crystal & symmetry & method & remark & magnetic moment per atom [μB per atom] \\
\hline
cooperite (PtS) & - & r2SCAN+rVV10 & - & 0.0 \\
Ni2CoMoO6 & Pna21 & r2SCAN+U & - & 0.0 \\
PtGa2SiS6 & P-1 & r2SCAN+rVV10 & - & 0.0 \\
HfIrZnAl & F-43m & DFT-r2SCAN & - & 0.0 \\
Zr3Mo4Se14 & P312 & r2SCAN+rVV10 & - & 0.0 \\
Sc4Si & P-1 & DFT-r2SCAN & the magnetic order is undecided & 0.0 \\
Au2TaSbO6 & C2/m & SCAN & - & 0.0 \\
BiCu4O3 & Cc & r2SCAN+rVV10 & - & 0.0 \\